Simulation summary

Crystal	Case	Method	Remark	Result
thermal ALD of Mo5Si3 on Si-terminated Mo5Si3(110) from MoH2Cp2, then SiH4, then H2	doses: 10 Pa for 2 s then 100 Pa for 10 s then 100 Pa for 10 s, with 5 s purges	a mean-field microkinetic model on rev-vdW-DF2 (worse than guessing on published processes)	this model missed its lab check; the model has no sink for the precursor's carbon, so any that stays limits growth; no growth of Mo5Si3; that may be false, as this functional puts deposition too far uphill	net growth per cycle (GPC) of Mo at 100 °C 0.00 atoms/nm²; net growth per cycle (GPC) of Si at 100 °C 0.00 atoms/nm²; net growth per cycle (GPC) of Mo at 200 °C 0.00 atoms/nm²; net growth per cycle (GPC) of Si at 200 °C 0.00 atoms/nm²
thermal MoBr₄/SiH₃N(CH₃)₂ ALD of MoSi₂ on tetragonal MoSi₂(110) with Mo/Si termination	doses: 10 Pa for 2 s then 100 Pa for 10 s, with 5 s purges	a mean-field microkinetic model on RPBE//rev-vdW-DF2 (worse than guessing on published processes)	this model missed its lab check; growth from the precursor alone may be false; saturation is unsure, as dense layers rebuild the surface; self-limited growth	net growth per cycle (GPC) of Mo at 200 °C 0.95 atoms/nm²; net growth per cycle (GPC) of Si at 200 °C 1.9 atoms/nm²